Calculated properties

At the HSE06 level, a single H substituting for one O in amorphous In–Mg oxide of composition In:Mg = 5:1 (remark: a learned potential made the glass; not checked against measurements; in r2SCAN it would probably ionise first at some sites) shows a standard deviation of the easiest single hop's barrier height over sites, for H hopping from metal to metal in charge state +1 of 0.53 eV.
According to HSE06 (relaxed in HSE06), interstitial O in amorphous InGaZnO4 (cooled at 3 K/ps) (remark: a learned potential made the glass; not checked against measurements; it may sooner change its charge at some sites; a lower hop is often missed) has a standard deviation over sites of the lowest single-hop barrier (charge -2, the spare oxide ion moves on) of 0.35 eV.
At the HSE06 level, O interstitial in amorphous In-Ga-Zn-O (In:Ga:Zn = 1:1:2) (remark: a learned potential made the glass; not checked against measurements; it may sooner change its charge at some sites; a lower hop is often missed) shows a standard deviation over sites of the lowest single-hop barrier (charge -2, the spare oxide ion moves on) of 0.39 eV.
According to HISS, V_OH defect (one H inside an O vacancy) in a-In-Ga-Zn-O with In:Ga:Zn = 3:2:1 (remark: a learned potential made the glass; not checked against measurements; in r2SCAN it would probably ionise first at some sites) has a standard deviation over sites of the lowest single-hop barrier, charge +1, from H on metal to a hydroxyl of 0.37 eV.
At the r2SCAN level, F_O in amorphous Ga-Zn oxide (Ga:Zn = 1:5) (remark: a learned potential made the glass; not checked against measurements; a lower hop is often missed; one hop doesn't show how mobile it is) shows a standard deviation over sites of the lowest single-hop barrier for F migration, charge +1 of 0.38 eV.
According to HISS, hydrogen interstitial (H_i) in amorphous In-Sn oxide with In:Sn = 1:1 (remark: a learned potential made the glass; not checked against measurements) has a standard deviation over sites of the lowest single-hop barrier for proton transfer to another O, charge +1 of 0.41 eV.
According to DD-PBE0, interstitial O in amorphous In-Ga-Zn oxide (In:Ga:Zn = 1:4:1) (remark: a learned potential made the glass; not checked against measurements; it may sooner change its charge at most sites; a lower hop is often missed) has a standard deviation over sites of the lowest single-hop barrier (charge 0, the O-O bond passes to another pair of O) of 0.27 eV.
At the DD-PBE0 level, the fluorine-on-oxygen substitutional defect in amorphous indium-gallium-zinc oxide (In:Ga:Zn molar ratio of 5:1:6) (remark: a learned potential made the glass; not checked against measurements; a lower hop is often missed; one hop doesn't show how mobile it is) shows a standard deviation over sites of the lowest single-hop barrier for F migration, charge +1 of 0.57 eV.
According to HSE06 (relaxed in HSE06), H_i in a-InGaSnZnO (In:Ga:Sn:Zn = 2:1:1:2) (remark: a learned potential made the glass; not checked against measurements) has a standard deviation over sites of the lowest single-hop barrier for proton transfer to another O, charge +1 of 0.26 eV.